{"compound": "Sr5AuZn4", "space_group": "P4/mmm", "method": "r2SCAN", "gold electric field gradient (V_zz) [×10²¹ V/m²]": -5.79, "electric field gradient asymmetry η at the gold nucleus": 0.00, "absolute value of eQV_zz/h at the gold nucleus [MHz]": 76.5, "frequency of the uppermost Au NQR line [MHz]": 38.3}
{"compound": "PrIrGe", "space_group": "Pnma", "method": "r2SCAN", "iridium electric field gradient (V_zz) [×10²¹ V/m²]": -13.2, "electric field gradient asymmetry η at the iridium nucleus": 0.70, "absolute value of eQV_zz/h at the iridium nucleus [MHz]": 260, "frequency of the uppermost Ir NQR line [MHz]": 140}
{"compound": "La₆IrGa₂", "space_group": "Amm2", "method": "r2SCAN", "iridium electric field gradient (V_zz) [×10²¹ V/m²]": 13.1, "electric field gradient asymmetry η at the iridium nucleus": 0.54, "absolute value of eQV_zz/h at the iridium nucleus [MHz]": 258, "frequency of the uppermost Ir NQR line [MHz]": 135}
{"compound": "Li4Ca5Pt4", "space_group": "I4/m", "method": "r2SCAN", "platinum electric field gradient (V_zz) [×10²¹ V/m²]": 5.95, "electric field gradient asymmetry η at the platinum nucleus": 0.53}
{"compound": "La₄CoRh", "space_group": "C2/m", "method": "r2SCAN", "cobalt electric field gradient (V_zz) [×10²¹ V/m²]": -1.02, "electric field gradient asymmetry η at the cobalt nucleus": 0.94, "absolute value of eQV_zz/h at the cobalt nucleus [MHz]": 10.3, "frequency of the uppermost Co NQR line [MHz]": 2.00, "electric field gradient asymmetry η at the rhodium nucleus": 0.03}
{"compound": "Ba₄Mg₃Au", "space_group": "P4/mmm", "method": "r2SCAN", "gold electric field gradient (V_zz) [×10²¹ V/m²]": -7.32, "electric field gradient asymmetry η at the gold nucleus": 0.00, "absolute value of eQV_zz/h at the gold nucleus [MHz]": 96.8, "frequency of the uppermost Au NQR line [MHz]": 48.4}
{"compound": "CsHgInBr4", "space_group": "C2/m", "method": "r2SCAN+rVV10", "mercury electric field gradient (V_zz) [×10²¹ V/m²]": -3.03, "electric field gradient asymmetry η at the mercury nucleus": 0.89}
{"compound": "LiCuPu2S5", "space_group": "Cmc21", "method": "r2SCAN", "lithium electric field gradient (V_zz) [×10²¹ V/m²]": 0.02, "copper electric field gradient (V_zz) [×10²¹ V/m²]": 7.83, "electric field gradient asymmetry η at the copper nucleus": 0.40, "absolute value of eQV_zz/h at the copper nucleus [MHz]": 41.7, "frequency of the uppermost Cu NQR line [MHz]": 21.4}
{"compound": "Hg3RuO2F6", "space_group": "P-3m1", "method": "r2SCAN+rVV10", "mercury electric field gradient (V_zz) [×10²¹ V/m²]": -49.6, "electric field gradient asymmetry η at the mercury nucleus": 0.14, "absolute value of eQV_zz/h at the mercury nucleus [MHz]": 464, "frequency of the uppermost Hg NQR line [MHz]": 233}
{"compound": "Cu₄AuZn", "space_group": "P2₁/m", "method": "r2SCAN", "gold electric field gradient (V_zz) [×10²¹ V/m²]": -5.29, "electric field gradient asymmetry η at the gold nucleus": 0.43, "absolute value of eQV_zz/h at the gold nucleus [MHz]": 70.0, "frequency of the uppermost Au NQR line [MHz]": 36.1}
{"compound": "NiPt2Te6", "space_group": "C2/m", "method": "r2SCAN+rVV10", "platinum electric field gradient (V_zz) [×10²¹ V/m²]": 7.44, "electric field gradient asymmetry η at the platinum nucleus": 0.22}
{"compound": "La₆OsCl₁₀", "space_group": "P1̄", "method": "r2SCAN+rVV10", "osmium electric field gradient (V_zz) [×10²¹ V/m²]": 88.4, "electric field gradient asymmetry η at the osmium nucleus": 0.19, "absolute value of eQV_zz/h at the osmium nucleus [MHz]": 1839, "frequency of the uppermost Os NQR line [MHz]": 925}